crystal & case & theory & remark & result \\
\hline
InGaZnO$_{4}$ in the amorphous phase & O atom (bonded to 1 Ga and 3 Zn; 2.68 Å from the defect) at an O vacancy (charge +2; the missing O was bonded to 2 In and 2 Zn; nearest metals Zn at 2.0 Å, In at 2.2 Å, In at 2.5 Å, Zn at 2.6 Å and Ga at 3.1 Å) & r2SCAN & such values missed their lab check; a learned potential made the glass; includes a lasting rearrangement of the glass & ¹⁷O quadrupole coupling C_Q (eQV_zz/h) -4.58 MHz; quadrupolar asymmetry 0.44 \\
a-InGaZnO (In:Ga:Zn = 1:2:1) & O atom (bonded to 2 Ga and 1 Zn; 2.88 Å from the defect) at an O vacancy (charge 0; the missing O was bonded to 2 Ga and 1 Zn; nearest metals Zn at 1.6 Å, Ga at 1.6 Å, Ga at 1.6 Å, Ga at 3.1 Å and Ga at 3.3 Å) & LAK on r²SCAN geometries & such values missed their lab check; a learned potential made the glass & ¹⁷O quadrupole coupling C_Q (eQV_zz/h) 4.88 MHz \\